Calculated properties

* N1 Ru1 Sc2 (I4mm): r²SCAN (remark: the magnetic order is undecided) net moment 0.04 μB per atom
* (001)-oriented Cl2 N3 Ru1 surface (C2/m): r2SCAN+rVV10 surface energy 0.06 J/m²
* Fe3N (I41/amd): r²SCAN energy of formation 0.34 eV per atom
* zinc-blende GaP, wavelength: 689: HSE06 with independent particles absorption coefficient at 689 nm on HSE06's bands 0 per μm, electronic permittivity by independent particles on HSE06's bands 8.24 [experimental value: electronic permittivity = 9.1 (cubic)]
* TbOCl (P4/nmm): Boltzmann equation in r2SCAN share of the lattice thermal conductivity that is tunnelling between modes in r2SCAN at 300 K 3.00 %, ratio of the best direction's lattice thermal conductivity to the worst's at 300 K by the Boltzmann equation in r2SCAN 4.85, lattice thermal conductivity in its worst direction at 300 K by the Boltzmann equation in r2SCAN 1.57 W/(m K), mean width of the phonons, as a share of their frequency, in r2SCAN at 300 K 2.2 %, mean lattice thermal conductivity at 300 K by the Boltzmann equation in r2SCAN 5.61 W/(m K)
* Li2 Ru1 Si3 (P6$_{3}$/mmc): r²SCAN bulk modulus 109 GPa
* In3 O2 (P$\bar{3}$m1): PBEsol volume 18.0 Å³ per atom
* Al2TiO5 (Pnma): r²SCAN net moment 0.00 μB per atom
* Al5 N3 O3 (Pmm2): r²SCAN bulk modulus 134 GPa
* K2PrSbS4 (Cm): r2SCAN+rVV10 volume 27.1 Å³ per atom
* O5 Ta1 V1 (Pnma): r2SCAN+U+rVV10 energy of formation -2.73 eV per atom
* (101)-oriented Ag2 Be1 Ge1 S4 surface (I$\bar{4}$): r²SCAN surface energy 0.46 J/m²
* Bi2 O12 Pb1 Si3 Te1 (P2$_{1}$3): HSE06 calculated band gap 5.04 eV
* osarsite (OsAsS), temperature: 300: r2SCAN+rVV10 lattice thermal conductivity along c at 300 K by the Boltzmann equation in r2SCAN 41.42 W/(m K)
* (121)-oriented orthorhombic PrScO$_{3}$ surface: r²SCAN surface energy 1.33 J/m²
* K10 O16 P4 Sn1 (P1): r2SCAN+rVV10 volume 16.6 Å³ per atom
* As1 O6 Pt1 Y1 (P312), temperature: 300: Boltzmann equation in PET-MAD, on a structure that the potential relaxed and DFT didn't share of the lattice thermal conductivity that is tunnelling between modes at 300 K by the Boltzmann equation in a learned potential 0.97 %, share of the heat-carrying phonons' scattering that is by four-phonon collisions at 300 K by the Boltzmann equation in a learned potential 3.0 %, free path beyond which half of the heat is carried at 300 K by the Boltzmann equation in a learned potential 55.4 nm, lattice thermal conductivity along a at 300 K by the Boltzmann equation in a learned potential 17.72 W/(m K), lattice thermal conductivity along b at 300 K by the Boltzmann equation in a learned potential 17.72 W/(m K), lattice thermal conductivity along c at 300 K by the Boltzmann equation in a learned potential 8.99 W/(m K)
* Li1 Po4 Te3 (P3$_{1}$21), wavelength: 633, thickness: 10: r²SCAN least plasma energy over polarisations 5.10 eV, ratio of the second-greatest to the greatest of the three principal plasma energies 0.90, width of the clear window above the lowest plasmon 0.15 eV, reflectance at 633 nm 93 %, plasmonic quality −ε1/ε2 at 633 nm 5.68, lightness L* 97
* Ga2 Ge1 N4 Zn1 (P$\bar{4}$2m): r²SCAN energy of formation -0.46 eV per atom
* SrY2H4O2 (I4/mmm): r²SCAN net moment 0.00 μB per atom
* Li1 O2 Ta1 (R3m): HSE06 with spin-orbit coupling where it matters, at 300 K density-of-states mass of the holes in HSE06 0.68 mₑ
* S1 Zr8 (P6$_{3}$/mcm): r²SCAN density 6.24 g/cm³, energy above competing phases 218 meV/atom, cohesive energy 5.59 eV/atom, states at Fermi level 0.95 per eV per atom
* B15 Ta16 (C2): r2SCAN, intrinsic part, bands filled at 300 K spin Hall conductivity in r2SCAN -1584 ħ/e S/cm, spin Hall conductivity in r2SCAN with the spin along its own flow 258 ħ/e S/cm
* Hg2TeF5 (C2): r2SCAN+rVV10 energy of formation -1.75 eV per atom